Ba2SrTeS2 (Cm); PBEsol; bulk modulus: 41 GPa
MgZr4Zn (P4/mmm); PBEsol; volume: 21 Å³/atom
CaLa2Ga3 (P4/mmm); r2SCAN; lowest optical phonon at the zone centre (negative if imaginary): 56.72 cm⁻¹
MgTiRhIn (F-43m); PET-OMAD-S (machine-learned potential) (remark: without LO-TO splitting); top optical phonon: 309 cm-1